r2SCAN predicts that tetragonal ordered Hg₀.₅Cd₀.₅I₂ [P-4m2, tetragonal] has a hole effective mass in the heaviest direction of 1.69 m_0, an energy separation between the highest and second-highest valence bands at the VBM k-point of 0.00 eV, a closest approach in energy of the next band to the lowest conduction band in the vicinity of the CBM of 1.32 eV, a minimum energy spacing between the highest and second-highest valence bands near the band edge of 0.00 eV, an abs(Ec↑ − Ec↓) of 0.00 eV and an abs(Ev↑ − Ev↓) of 0.00 eV.

r²SCAN+rVV10 predicts that PbSb2O6-type strontium metaantimonate has a total magnetic moment per atom of 0.00 Bohr magnetons per atom.

PBEsol predicts that FeB-type YNi [Pnma] has a 300 K nanowire resistivity for a square cross section 8 nm on a side of 40.8 micro-ohm cm.

Boltzmann equation in PET-MAD, on a structure that the potential relaxed and DFT didn't predicts that cubic Mg₃WN₄ [P-43m, cubic] (temperature: 300) has a proportion of lattice thermal conductivity due to interband phonon tunnelling at 300 K (Boltzmann transport, machine-learned interatomic potential) of 1 %, a fractional four-phonon scattering rate Γ4/Γ_tot of heat-carrying phonons at 300 K from the Boltzmann transport equation (BTE) using an ML interatomic potential of 3 % and a MFP below which phonons contribute 50% of κ_lat at 300 K (ML potential, BTE) of 168.5 nm.

r2SCAN gives orthorhombic RbLu₂O₂F₃ [Cmmm, orthorhombic] a computed energy band gap of 4.41 eV.

r²SCAN+rVV10 gives rhombohedral KNaMg₂H₃F₃ [R-3m, rhombohedral] a D_calc of 2.37 g/cm³, a decomposition energy (negative if stable) of 36 meV/atom and an E_coh of 3.47 eV/atom.

r²SCAN+rVV10 gives tetragonal LaH (lanthanum monohydride) [P4₂/mmc, tetragonal] a D_calc of 5.47 g/cm³, a decomposition energy (negative if stable) of 21 meV/atom, an E_coh of 3.83 eV/atom and a total DOS at the Fermi energy of 0.60 per eV per atom.

phonons alone in r²SCAN, at 300 K gives LiPd4H4 [I4/m] a r2SCAN electron mean free path at 300 K of 5.6 nm.